Q: What does GGA-PBEsol give for MoW (Pmmm) (-4.5% biaxial strain in the (100) plane)?
A: The mean atomic volume is 14.8 Å^3/atom.